Computed values

Tl2MnBr4Cl2 (I4/mmm) by DFT-LDA → net magnetic moment 0.33 μB/atom
Co5Cu (P-6m2, #187) by HISS (remark: doubtful: the run may have ended in a false, metastable or unconverged electronic or spin state) → net magnetic moment 1.50 μB/atom
Co2Zn2Ga (P4/mbm), (100) surface, 5.9 Å film by HISS → net magnetic moment 0.68 μB/atom
EuRhSi3 (I4mm) by r2SCAN meta-GGA → net magnetic moment 1.34 μB/atom